Calculated properties

With DFT (PBE), we obtain for monoclinic Sc2In3AlN6 in #8 ((001) plane strained biaxially by -1.2%) an a-axis length of 16.52 Å, a unit-cell parameter b of 3.179 Å, a lattice constant c of 5.624 Å, a D_calc of 6.476 g/cm3, a mean nearest-neighbour distance of 2.206 Å and a d_min(Sc–first shell) of 2.193 Å.